DFT results

According to vdW-DF-cx, the (100) surface plane of orthorhombic Ca₂Pd₂Cu (Fdd2, no. 43) (d_slab = 9.6 Å) has a work function φ of 2.83 eV.
According to HLE17, triclinic Mg₈O₂AsS₅ (P1, no. 1) (near configuration) has a computed largest energy gap near the Fermi level of 1.829 eV and a computed HOMO-LUMO energy gap ΔEHL of 1.829 eV.
According to HSEsol, the (010) surface of Li2PbO3 (C2/c) (9.3 Å film) has a valence band maximum below the vacuum level of 6.53 eV.
At the r²SCAN level, a neutral S vacancy defect (Vac_S) (site 2 of 3) in a sheet of Sb₂S₃ (simulation box of 30 atoms) shows a valence band maximum below the vacuum level of 5.01 eV.
At the PBEsol level, hexagonal Y₃RhAl₃Sn₂ (P6̄2m, no. 189) (remark: without LO-TO splitting) shows a highest optical phonon frequency at Γ of 336 1/cm.
At the PET-MAD-S 1.6 (machine-learned potential) level, Al-site Ge (Ge_Al) (site 6 of 10) in trigonal AgAl₅ (P3m1, no. 156) (on 1 of 40 sublattice sites) shows a substitution energy E_sub of 0.54 eV.
At the r²SCAN+D4 level, monoclinic Bi₅SbSe₃Te₆ (Cm, no. 8) shows an electron effective mass of 0.13 m₀.
At the PBEsol level, the (001) surface plane of monoclinic K₂IrCl₂Br₄ (C2/m, no. 12) (d_slab = 5.8 Å) shows a DOS near EF (about ±0.2 eV) of 0.714 states/eV per atom, a spin polarization near EF of -72.87 % and a maximum spin magnetic moment on a single atom of 0.535 μ_B.
According to v2-sregTM, monoclinic SrAu₆Ga₂ (C2/m, no. 12) has a DOS near EF (about ±0.4 eV) of 0.349 states/eV per atom.
According to rMS-RPBEl, neutral interstitial B (Bᵢ) in trigonal LiBa₃Ta₂O₉ (P3̄m1, no. 164) (relative to the pure elements, supercell of 30 atoms) (remark: doubtful: it includes the strain energy of another functional's geometry) has a formation energy E_f of -3.64 eV.
At the HSE06 level, the (001) surface plane of cubic TlAt (Fm3̄m, no. 225) (d_slab = 7.0 Å) (remark: doubtful: the k-points may have missed a band edge, or a crossing of bands) shows a computed band gap of 2.93 eV.
At the PBEsol level, the (112̄0) surface plane of hexagonal LaHg₂ (P6/mmm, no. 191) (d_slab = 7.5 Å) shows a computed band gap of 0.00 eV.
At the PET-OMat-S (machine-learned potential) level, Ti-site Zr (Zr_Ti) in orthorhombic Hf₂TiGeO₈ (Pmmm, no. 47) (on 1 of 4 sublattice sites) shows a substitution energy E_sub of -1.14 eV.
According to r²SCAN, vanadium-site Ti (Ti_V) in triclinic VMo₂S₄ (P1̄, no. 2) (on 1 of 4 sublattice sites) has a spin polarization near EF of -13.69 %, a net spin magnetization integrated over the cell of 1.011 μ_B and a maximum spin magnetic moment on a single atom of 2.068 μ_B.
According to HSE06, Cd-site Cu (Cu_Cd) (site 3 of 3) in rhombohedral MgCd₅S₆ (R3, no. 146) (on 1 of 20 sublattice sites) has a computed largest energy gap near the Fermi level of 1.288 eV, a computed HOMO-LUMO energy gap ΔEHL of 1.175 eV, a net spin magnetization integrated over the cell of 1 μ_B and a maximum spin magnetic moment on a single atom of 0.587 μ_B.
According to PBEsol, the (100) surface of V2MoAu (P4/nmm) (9.2 Å film) has a DOS near EF (about ±0.2 eV) of 1.011 states/eV per atom.
According to r²SCAN, Ta2V3W (R-3m) has a lattice parameter along the a axis of 5.073 Å, a cell parameter along the c axis of 12.51 Å, a calculated density of 12.48 g/cc, a mean nearest-neighbour distance of 2.685 Å and an average distance from Ta to its 16 nearest neighbors of 3.014 Å.
According to HSEsol, a neutral Sc antisite on the Ge site (Sc_Ge) in monoclinic Sc₄GeS₂ (P2₁/m, no. 11) (simulation box of 28 atoms) has a DOS near EF (about ±0.4 eV) of 0.450 states/eV per atom.
According to HSEsol, a neutral Ru-on-Cu antisite (site 1 of 8) in RuCu8Al3 (P3m1) (36-atom cell) has a DOS near EF (about ±0.4 eV) of 0.289 states/eV per atom.
At the r²SCAN level, Cr2Pd4AgAu (I4/mmm) shows a DOS near EF (about ±0.4 eV) of 0.744 states/eV per atom, a spin polarization near EF of 59.50 %, a shear modulus (VRH average) of 59.39 GPa, an aggregate Young's modulus Y (VRH) of 157.3 GPa, a maximum spin magnetic moment on a single atom of 3.665 μ_B and an excess enthalpy over a mechanical mixture of P4/mmm CrPd₂Au and P4/mmm CrPd₂Ag of -3.875 meV/atom.
According to r²SCAN+D3(BJ), Nb-site Ru (Ru_Nb) in 2H-NbS₂ (on 1 of 8 sublattice sites) has a lattice parameter along the a axis of 3.305 Å, a cell parameter along the c axis of 11.97 Å, an average bond length at the dopant site (6 nearest neighbors) of 2.411 Å and a relative change in mean atomic volume of -1.313 %.
At the TM level, rhombohedral NaCd₄P₃ (R3̄m, no. 166) (remark: doubtful: it includes the strain energy of another functional's geometry) shows an enthalpy of formation of -0.11 eV per atom.
According to PBEsol, monoclinic MgAg₃ZnGa (P2₁/m, no. 11) has a lowest ω_opt(Γ) (< 0 if imaginary) of 50.81 1/cm.
According to mBEEF, the (110) surface plane of Heusler ScPd₂Al (d_slab = 4.5 Å) (remark: doubtful: it includes the strain energy of another functional's geometry) has a surface energy γ of 1.24 J/m^2.